Calculations on InAl2NP2 [I-4m2] with r2SCAN yield a directionally averaged hole effective mass (harmonic mean) of 0.259 m_0.
Calculations on GeCO4 [Cc] with RPBE (remark: doubtful) yield a directionally averaged hole effective mass (harmonic mean) of 6.258 m_0.
Calculations on MgZn4CdTe6 [C2] with PBEsol yield a directionally averaged hole effective mass (harmonic mean) of 0.209 m_0.
Calculations on BaTiS2H2 [Pmm2] with PBEsol yield a directionally averaged hole effective mass (harmonic mean) of 0.288 m_0.
With rev-vdW-DF2, we obtain for germanium nitride [I-43d] (remark: doubtful) a directionally averaged hole effective mass (harmonic mean) of 1.563 m_0.
With LDA, we obtain for ScInAlN3 [C2/m] (-1.2% biaxial strain in the (100) plane) (remark: doubtful) a directionally averaged hole effective mass (harmonic mean) of 0.471 m_0.
Calculations on pyrochlore-type lanthanum zirconate with PBE (remark: doubtful) yield a directionally averaged hole effective mass (harmonic mean) of 0.817 m_0.
Calculations on ZrGe3O8 [Immm] with LAK yield a directionally averaged hole effective mass (harmonic mean) of 1.602 m_0.
With LDA, we obtain for B4 magnesium sulfide a directionally averaged hole effective mass (harmonic mean) of 0.653 m_0.
With r2SCAN+D4, we obtain for silver dithionate [P21/m] a directionally averaged hole effective mass (harmonic mean) of 2.380 m_0.
Calculations on ordered Ge1.5Si1.5N4 [P-6] (+3% uniaxial strain along [0001]) with PBE+D3(BJ) yield a directionally averaged hole effective mass (harmonic mean) of 1.152 m_0.
Calculations on PbZrO2Se [P4/mmm] with PBE yield a directionally averaged hole effective mass (harmonic mean) of 0.174 m_0.
Calculations on TlAgNiF4 [I4mm] with PBEsol yield a directionally averaged hole effective mass (harmonic mean) of 1.343 m_0 and a maximum spin magnetic moment on a single atom of 1.680 μ_B.
With r2SCAN, we obtain for InGa3Al2N6 [Cm] (+2% uniaxial strain along [010]) a directionally averaged hole effective mass (harmonic mean) of 0.529 m_0, an elastic strain energy of 3.999 meV per atom and a uniaxial stress σ (positive in tension) of 5.434 GPa.
With PBE, we obtain for In2AlP3 [I-4m2] (on the lattice of In2AlAs3) a directionally averaged hole effective mass (harmonic mean) of 0.110 m_0, a G_H of 32.52 GPa, a VRH Young's modulus of 75.58 GPa, a c11 of 85.54 GPa and a c12 of 5.71 GPa.
With PBEsol, we obtain for MgZn2S3 [P3m1] a directionally averaged hole effective mass (harmonic mean) of 0.519 m_0.
Calculations on ScInGa2O6 [R3] (-0.75% biaxial strain in the (0001) plane) with PBE (remark: doubtful) yield a directionally averaged hole effective mass (harmonic mean) of 1.924 m_0.
With PBE+D3(BJ), we obtain for In4TeSe2S [P3m1] (remark: doubtful: the gap is so narrow that the bands may be inverted) a directionally averaged hole effective mass (harmonic mean) of 0.175 m_0.
With r2SCAN, we obtain for Na2H3CO4F [P21/m] (remark: doubtful) a directionally averaged hole effective mass (harmonic mean) of 5.740 m_0.
Calculations on aluminum arsenide (+2.4% uniaxial strain along [001]) with SCAN yield a directionally averaged hole effective mass (harmonic mean) of 0.262 m_0, an elastic strain energy of 3.416 meV per atom and a uniaxial stress σ (positive in tension) of 2.035 GPa.
With RPBE, we obtain for WMoSe2Te2 [P3m1] a directionally averaged hole effective mass (harmonic mean) of 1.148 m_0.
With PBE, we obtain for InGaAl2O6 [Cm] (+1% uniaxial strain along [100], other dimensions held) (remark: doubtful) a directionally averaged hole effective mass (harmonic mean) of 3.903 m_0.
Calculations on Hf3SiO8 [Immm] (-2.25% biaxial strain in the (100) plane, other dimensions held) with PBEsol yield a directionally averaged hole effective mass (harmonic mean) of 1.631 m_0, an elastic strain energy of 19.65 meV per atom and an average in-plane stress (tensile positive) of -12.72 GPa.
Calculations on Pb2SnTiO6 [P4/mmm] with PBE (remark: doubtful) yield a directionally averaged hole effective mass (harmonic mean) of 0.507 m_0.